First-principles data

Task: estimate the r2SCAN+rVV10 result for C₁₁H₁₀N₄O in Aea2.
Answer: number of electrons in occupied 2p states per C atom 2.7, C 2p-band center vs. VBM (occupied states) -5.27 eV, number of electrons in occupied 1s states per H atom 0.7, H 1s-band center vs. VBM (occupied states) -6.44 eV, number of electrons in occupied 2p states per O atom 4.7 and O 2p-band center vs. VBM (occupied states) -3.24 eV